[ωB97M-V//r2SCAN+rVV10] aniline adsorbed on amorphous Si3N4 with 4.3 NH2 and 4.3 NH per nm², coverage 0.86 per nm², intact (remark: not checked against measurements; one small patch, and a learned potential made the glass; the surface is metastable, as it has a lower form): adsorption energy (negative if bound) = -0.92 eV
[HSE06 on r2SCAN geometries] a-InGaZnO (In:Ga:Zn = 4:2:3), O atom (bonded to 1 In and 2 Ga; 3.75 Å from the defect) at an O vacancy holding one H (charge +1; as H on metal; the missing O was bonded to 3 In; nearest metals In at 2.0 Å, In at 2.2 Å, In at 2.2 Å, Ga at 3.0 Å and Zn at 3.1 Å) (remark: such values missed their lab check; a learned potential made the glass): quadrupole coupling C_Q of ¹⁷O = 4.81 MHz
[PBE0-D3(BJ)//ωB97X-D3(BJ)] gas-phase dissociative ionization e⁻ + TiEtCl2 → TiCl2 + C2H5⁺ + 2 e⁻ (remark: not checked against measurements): thermochemical threshold energy at 0 K = 10.49 eV
[DFT (r2SCAN)] S_Si at the (011) twin boundary of MnP-type NiSi, substituting for Si 2.0 Å from the boundary plane, one solute atom per 0.66 nm² (remark: not checked against measurements): segregation energy from a substitutional site in bulk NiSi (negative if bound) = -0.22 eV
[RPBE//r2SCAN+rVV10] initially bare amorphous InGaZnO4, after replacing 1.7 O per nm² by 2 Cl each, reaction O(surface) + Cl2(g) → 2 Cl(surface) + 1/2 O2(g), 1.16 nm² cell (remark: not checked against measurements; one patch of a glass that a learned potential made): mean reaction energy (from zero up to this coverage) = -1.58 eV
[ωB97M-V//ωB97X-D3(BJ)] gaseous WS3, name: tungsten trisulfide: change in the cation's energy on relaxing from the neutral's geometry = -0.10 eV, change in the anion's energy on relaxing from the neutral's geometry = -0.44 eV
[rev-vdW-DF2//r2SCAN+rVV10] atomic H adsorbed on Si(100)-(2×1), with one NH2 and one H on each dimer, and every NH2 on the same side of the row, coverage 0.85 per nm² (remark: not checked against measurements; a self-trapped state could be lower; the gap nearly closes, so it's sensitive to the cell and method): adsorption energy (negative if bound) = -1.65 eV, adsorption energy (against half a free H2 molecule) = 0.78 eV
[r2SCAN+rVV10] one Mn atom on a free-standing octahedral (1T) HfSe2 monolayer missing one Se atom from its upper face, where it lands from above (remark: this method missed its lab check): height above the sheet's mid-plane = 2.01 Å
[ωB97M-V/C-PCM//B3LYP-D4 with no outer waters] aqueous-phase conversion of [Cr(H2O)6]³⁺ to [Cr(C5H7O2)(H2O)4]²⁺ by uptake of C5H7O2⁻ and loss of 2 H2O, ligand, in any protonation state: acetylacetonate (remark: the same calculation in ωB97M-V/SMD missed its lab check): log10 of the binding constant at 25 °C = 37.1
[DFT (r2SCAN)] o-hafnium dioxide (Pca21, orthorhombic), W_{Hf}-V_{Hf} associate, in the lowest form on its migration path (remark: a rival form or path lies close; not checked against measurements): relaxation volume (charge -2, Fermi level at the valence band top) = 5.7 Å³, relaxation volume (charge -2, Fermi level at the conduction band bottom) = 2.1 Å³
[ωB97M-V/SMD//B3LYP-D4] the aqueous cleavage of the Si-O bond of SiF3-OSiH3 (a cluster model of SiO2) by OH⁻, 3 further explicit waters, etchant at 1 mol/L, associative path (remark: this method missed its lab check): Gibbs energy barrier at 25 °C (largest rise from the reactants or any minimum reached first) = 66.0 kJ/mol, log10 of the Eyring rate per bond in s⁻¹ (25 °C, 1 mol/L of etchant) = 1.2
[PBE0-D3(BJ)] gaseous Zr(NCO)(NMe2)3: dipole moment = 4.39 D, HOMO energy = -6.44 eV, calculated HOMO-LUMO gap = 6.01 eV, zero-point energy = 674.9 kJ/mol, standard entropy at 298 K = 594 J/(mol K), harmonic wavenumber of the strongest infrared band = 2332 cm-1
[r2SCAN+rVV10] amorphous SiO2 with 4.1 OH per nm², reaction O-H* + Ru(C6H6)(chd) → O-Ru(chd)(C6H6·H)* (Ru(C6H6)(chd) = (benzene)(1,3-cyclohexadiene)ruthenium), 1.45 nm² cell (remark: this method missed its lab check on barriers; a lower path may exist; one patch of a glass that a learned potential made; the slab has a lower form): activation barrier (from the adsorbed state) = 1.84 eV, transition-state energy (relative to the separated reactants) = 0.76 eV
[r2SCAN+rVV10//rev-vdW-DF2] RhI* ⟶ Rh* + I* at the Si-terminated RhSi(011) surface (MnP structure, lattice constants b < a < c) (remark: the same calculation in rev-vdW-DF2 missed its lab check; the top lies below the separated reactants or products): activation barrier from the adsorbed reactant = 0.56 eV
[r2SCAN+rVV10] H-passivated Ge(100)-2×1 with each dimer atom bonded to one H, reaction Ge-H* + BuSH → Ge-SBu* + H2 (BuSH = butanethiol), 1.28 nm² cell (remark: not checked against measurements): reaction energy (from the separated reactants to the adsorbed products) = -0.74 eV, reaction energy (from the separated reactants to the separated products) = -0.70 eV, desorption energy of the gaseous product = 0.04 eV
[RPBE//rev-vdW-DF2] surface reaction CHCHCHCHC(a) → CHCHCH(a) + CHC(a) over Si-terminated PtSi(011) (axes b < a < c) (remark: the surface itself rearranges): activation barrier from the adsorbed reactant = 1.76 eV
[DFT (PBEsol)] surface-hydroxylated α-Al2O3(0001) with bridge-bonded OH at an areal density of 15.3 nm⁻², band of the O-H stretch of weakly hydrogen-bonded OH bonded to two Al (one mode per cell) at the reacting site before the step O-HfCl3* + H2O → O-HfCl2(OH)* + HCl (earlier: HfCl4 binds at O-H and loses Cl as HCl), 1.4 nm² cell (remark: such values missed their lab check in r2SCAN+rVV10): harmonic wavenumber = 3566 cm-1
[ωB97X-D3(BJ)] transition state of the gas-phase ligand exchange Si(CH3)3(N(CH3)2) + AlH3 → SiH(CH3)3 + AlH2(N(CH3)2), singlet path: Si-N distance (breaking bond) = 2.22 Å, Si-N Mayer bond order (breaking bond) = 0.42, Al-H distance (breaking bond) = 1.73 Å, Al-H Mayer bond order (breaking bond) = 0.41, Si-H distance (forming bond) = 1.65 Å, Si-H Mayer bond order (forming bond) = 0.52
[PBE0-D3(BJ)//ωB97X-D3(BJ)] gas-phase dissociative ionization e⁻ + VEtCl3 → VCl3 + C2H5⁺ + 2 e⁻ (remark: not checked against measurements): thermochemical threshold energy at 0 K = 9.80 eV
[B3LYP-D4/C-PCM] TS2 for aqueous Si–N hydrolysis of Si(OH)3-NHCH3 (SiCN cluster model) by H2O, 3 further explicit waters, in pure water, associative path; at this point: 2 H transfers: Si-N distance (bond to the leaving group) = 1.949 Å, magnitude of the imaginary frequency = 821 cm-1
[optB88-vdW//r2SCAN+rVV10] pristine (100) surface of TiN, reaction Ru(C6H6)(chd) → Ru(chd)* + C6H6* (and then C6H6 leaves to the gas; Ru(C6H6)(chd) = (benzene)(1,3-cyclohexadiene)ruthenium), 1.16 nm² cell (remark: r2SCAN+rVV10 missed its lab check on barriers; a higher saddle may lie on the way): transition-state energy (relative to the separated reactants) = -0.98 eV
[optB88-vdW//r2SCAN+rVV10] Cu2O(100) with 5.6 bridging OH/nm² (model of native copper oxide), reaction O-H* + HfCl4 → O-HfCl3* + HCl at a full inhibitor layer of butanethiol (bound by BuSH + OH* → C4H9S* + H2O; 5.6 per nm²), less one molecule per cell,, 1.43 nm² cell (remark: not checked against measurements): transition-state energy (relative to the separated reactants) = 0.67 eV, activation barrier (from the adsorbed state) = 1.22 eV, shift of the transition-state energy by the inhibitor (inhibited less uninhibited surface, each at its best site) = 1.35 eV, reaction energy (from the separated reactants to the adsorbed products) = 0.53 eV, reaction energy (from the separated reactants to the separated products) = 0.48 eV
[a mean-field microkinetic model on optB88-vdW//rev-vdW-DF2 (worse than guessing on published processes)] thermal ALD of Mo on Mo(321) from MoCp(CO)2(NO), then O2, then H2, doses: 10 Pa for 2 s then 100 Pa for 10 s then 100 Pa for 10 s, with 5 s purges (remark: this model missed its lab check; every site acts as a step edge in the model; the model has no sink for the precursor's carbon, so any that stays limits growth; saturation is unsure, as dense layers rebuild the surface; no growth of Mo, with solid MoO2 favoured; that may be false, as this functional puts deposition too far uphill): net Mo growth per cycle (100 °C) = 0.00 atoms/nm²
[DFT (r2SCAN)] amorphous gallium zinc oxide with an atomic Ga:Zn ratio of 1:2, O atom (bonded to 1 Ga and 2 Zn; to 1 Ga and 3 Zn without the defect; 2.85 Å from the defect) at an O vacancy (charge +2; the missing O was bonded to 1 Ga and 2 Zn; nearest metals Zn at 2.5 Å, Zn at 2.5 Å, Ga at 2.9 Å, Ga at 3.1 Å and Ga at 3.4 Å) (remark: not checked against measurements; a learned potential made the glass; includes a lasting rearrangement of the glass; without the cell's charged background, about 0.2 eV higher per unit of positive charge; with the core hole its sign may differ): initial-state O 1s binding-energy shift (relative to its element's mean in the defect-free film) = 0.26 eV, initial-state O 1s binding-energy shift (relative to the same atom without the defect) = 0.25 eV